First-principles data

## YSe/6H-SiC (0001) stack
r²SCAN with HSE06 band edges results
remark: this method failed its lab check
n-SBH: 1.10 eV
p-SBH: 1.81 eV

## Fm-3m PbS(111) on R3m MoS2(0001)
r²SCAN+rVV10 with HSE06 band edges results
valence band offset (PbS relative to MoS2): 1.12 eV

## 4H-SiC with an amorphous Hf0.8Si0.2O2 overlayer
DFT (r2SCAN) results
remark: a learned potential made the glass
density of the insulating layer: 7.285 g/cm³
ion-clamped dielectric constant of the insulator: 3.510

## interfacial antimony impurity on silicon lattice sites, ZrSi2(010) on Si(001), 1.69 × 10¹⁴ atoms per square centimeter
hybrid DFT (HSE06) results
remark: an idealized interface; the same calculation in r2SCAN failed its lab check
electron barrier height: 0.34 eV
hole barrier height: 0.81 eV